Formula & Symmetry & System & Theory & Remark & Result \\
\hline
rock-salt niobium carbide & Fm-3m & - & WC & - & density of states within about 0.2 eV of the Fermi energy 0.370 states/eV per atom; mean magnitude of the group velocity on the Fermi surface 8.056 10⁵ m/s \\
(110)-oriented TaTiRu2 surface & P4/mmm & 4.4 Å thick film & DFT-PBE & - & density of states within about 0.2 eV of the Fermi energy 0.805 states/eV per atom \\
(0001)-oriented hcp silver surface & - & 7.2 Å thick film & DFT-PBE & doubtful & density of states within about 0.2 eV of the Fermi energy 0.308 states/eV per atom \\
WP2 (tungsten diphosphide) & Cmc2_1 & (010) face, 5.6 Å thick film & DFT-PBEsol & - & density of states within about 0.2 eV of the Fermi energy 0.802 states/eV per atom \\
(001)-oriented W2Mo5 surface & C2/m & 10.5 Å thick film & DFT-PBE & - & density of states within about 0.2 eV of the Fermi energy 0.877 states/eV per atom \\
ScZn2 & I41/amd & (001) surface, 5.9 Å film & DFT-PBE & - & density of states within about 0.2 eV of the Fermi energy 0.812 states/eV per atom \\
AuPdSn2 & P-3m1 & (11-20) surface, 6.3 Å film & DFT-PBE & - & density of states within about 0.2 eV of the Fermi energy 0.510 states/eV per atom \\
AuCu3-type ScIn3 & - & - & DFT-r2SCAN & doubtful & density of states within about 0.2 eV of the Fermi energy 0.471 states/eV per atom; mean magnitude of the group velocity on the Fermi surface 6.011 10⁵ m/s \\